Within DFT-HSE06, CuCdAlS3 (copper cadmium aluminum sulfide) in #8 is found to have a complexity factor of the holes in HSE06 of 6.4, a hole mass in HSE06, in the lightest direction of 0.33 mₑ, a hole mass in HSE06, in the heaviest direction of 30.48 mₑ, a least vertical distance from the holes' band to the next, near its edge, in HSE06 of 0.38 eV, an assured complexity factor of the holes in HSE06 of 4.6 and an assured density-of-states mass of the holes in HSE06 of 2.10 mₑ. Within DFT-r2SCAN, the neutral oxygen vacancy in Sr3Nb2O7 (strontium niobium oxide) in #139 (under oxygen-rich conditions) is found to have a formation energy of 6.13 eV. The (111) surface of Zr3Cd in Pm-3m was studied in r2SCAN+rVV10, where its surface energy equals 1.84 J/m2. Gd2USe5 (gadolinium uranium selenide) in #62 was studied in DFT-r2SCAN (remark: the magnetic order is undecided), where its largest atomic moment equals 7.01 μB, its magnetisation equals 0.00 T and its lead of parallel spins over the best other order equals -2 meV per magnetic atom. CaIrO3-type MgSiO3 was studied in DFT-r2SCAN, where its formation energy equals -2.82 eV/atom. Measurements on MgSiO3 (enstatite, Pbca) find a formation enthalpy of -1549 kJ/mol, or -3.2109 eV/atom (298 K). Tl2Cu2SnTe4 (thallium copper tin telluride) in #42 was studied in DFT-r2SCAN, where its volume equals 29.2 Å³/atom. Within DFT-r2SCAN, YSc3O6 (yttrium scandium oxide) in #73 is found to have a volume of 12.6 Å³/atom. O1-NiO2 (NM calculation) was studied in r2SCAN+U, where its theoretical least direct gap equals 1.85 eV. Within DFT-HSE06, K2Sn(SeO4)2 in #166 is found to have a theoretical least direct gap of 4.83 eV and a theoretical band gap with spin-orbit coupling of 4.37 eV. intermetallic ZrMn6Sn6 in #191 was studied in DFT-r2SCAN, where its bulk modulus equals 69 GPa. Within DFT (LDA), Ti2V3C4 (titanium vanadium carbide) in #12 is found to have a bulk modulus of 254 GPa. Fe2Co3Ge in Cmmm was studied in DFT-r2SCAN, where its largest atomic moment equals 3.12 μB, its magnetisation equals 1.81 T, its size of the spin polarisation at Fermi level equals 28 % and its lead of parallel spins over the best other order equals 168 meV per magnetic atom. Within r2SCAN+rVV10, the (110) facet of L12 Pt3Ag is found to have a surface energy of 2.04 J/m2. Manganese incorporated on the strontium sublattice in SrAu2O4 (strontium gold oxide) in #88 was studied in r2SCAN, against HSE06's band edges, where its defect's donor level, below the conduction-band bottom equals 2.25 eV and its defect's deepest level, from the nearer band edge equals 1.01 eV. Within DFT-HSE06, Pr2VO4(AsO4) in #119 (remark: without spin-orbit coupling) is found to have a least vertical distance from the electrons' band to the next, near its edge, in HSE06, up to 5 eV of 0.38 eV. Within r2SCAN+rVV10, rock-salt HfN is found to have a theoretical band gap of 0.00 eV. When it is measured, the band gap is 0 eV (a metal, no gap). Within r2SCAN+rVV10, the (10-1) facet of N2S3O5 in #14 is found to have a surface energy of 0.15 J/m2. Within HSE06+D3, Mo2SeS3 in #156 is found to have a formation energy of -0.91 eV/atom. The (001) facet of C2N2 in #61 was studied in r2SCAN+rVV10 (remark: about 0.5 eV more on a face of like energy), where its semilocal electron affinity equals 4.11 eV and its semilocal ionisation energy equals 8.95 eV. The (100) facet of Cd5In2Te8 (cadmium indium telluride) in #119 was studied in r2SCAN+rVV10, where its surface energy equals 0.37 J/m2. Na2MnO3 (sodium manganese oxide) in #12 was studied in r2SCAN+rVV10, where its magnetic moment equals 0.00 μB/atom. Hg24Cd7TiSe32 in Cm was studied in r2SCAN+rVV10 (remark: the magnetic order is undecided), where its magnetic moment equals 0.02 μB/atom. Within r2SCAN+U, Ruddlesden-Popper Sr3Cr2O7 in #139 is found to have a formation energy of -2.73 eV/atom. Oxygen at an interstitial site in Sc5TaN6 (scandium tantalum nitride) in #12 was studied in DFT-PBEsol, where its binding energy of one added O atom equals -0.10 eV, its volume that one added O atom takes up equals 13.0 Å³ and its change of the cell's net moment with one O atom added equals 0.00 μB.